First-principles data

* TiSi₃C₄ (P3m1, trigonal): GFN1-xTB (tight binding) (remark: without LO-TO splitting) highest zone-center phonon 790 cm-1
* AuCuInGaTe3Se (P1): PBEsol volume 28 Å³/atom